First-principles data

Formula & Functional & Remark & Result \\
\hline
vanadium on Mo's site beside O on S's site in free-standing monolayer 2H-MoS2 & rev-vdW-DF2 & a lower bound, as the guest's own compounds aren't counted; not checked against measurements & E_f(X⁰) under Mo-rich conditions (μ_V from bulk bcc V, μ_O from gas-phase O2) -2.59 eV; E_f(X⁰) under S-rich conditions (μ_V from bulk bcc V, μ_O from gas-phase O2) -3.93 eV \\
substitutional C at the S site in a freestanding 2H-WS2 monolayer under a tensile biaxial strain of 2% & rev-vdW-DF2 & a lower bound, as the guest's own compounds aren't counted; not checked against measurements & E_form (neutral), W-rich, C from graphite 2.41 eV; E_form (neutral), S-rich, C from graphite 3.64 eV \\
P-for-Se substitution in a freestanding 2H-phase WSe2 monolayer & r²SCAN+rVV10 & not checked against measurements & formation energy when neutral (from black P and solid Se) 1.50 eV \\